Calculated properties

ordered AlAs₀.₇₅P₀.₂₅ (space group P-43m) | DFT (PBE) | calculated density: 3.306 g/cm^3 | average nearest-neighbor distance: 2.434 Å | lattice constant a: 5.674 Å | mean distance d_avg of the 4 nearest atoms from the Al site: 2.457 Å
BN (space group P-6m2), started as WC type | rev-vdW-DF2 | calculated density: 3.489 g/cm^3 | average nearest-neighbor distance: 1.812 Å | lattice constant a: 2.472 Å | c lattice constant: 2.232 Å | smallest separation between any boron atom and another atom: 1.812 Å [measured: BN (hexagonal B12): density 2.25 g/cm³ (X-ray density)]
ordered PbS₀.₅Se₀.₅ (space group R-3m) | DFT (PBE) | calculated density: 7.644 g/cm^3 | average nearest-neighbor distance: 3.037 Å | lattice constant a: 4.321 Å | c lattice constant: 21.18 Å | smallest separation between any lead atom and another atom: 3.017 Å
WCuBa₂O₆ (space group I4/mmm) | DFT (r2SCAN) | calculated density: 7.577 g/cm^3 | average nearest-neighbor distance: 2.108 Å | lattice constant a: 5.552 Å | c lattice constant: 8.787 Å | mean distance d_avg of the 6 nearest atoms from the Cu site: 2.151 Å